{"formula": "SiF2I adsorbed on Si-terminated CoSi2(111)", "xc": "r2SCAN+rVV10//rev-vdW-DF2", "remark": "the same calculation in rev-vdW-DF2 missed its lab check", "reaction energy of formation from gaseous HF, SiH4, HI and H2 [eV]": -4.54}